{"formula": "Ga2PSb", "sg": "P3m1", "case": "P3m1 order with 38% unlike pairs", "xc": "SevenNet-0 (machine-learned potential)", "total energy minus that of the P3m1 configuration in which 25% of pairs are unlike [meV atom⁻¹]": 0.968}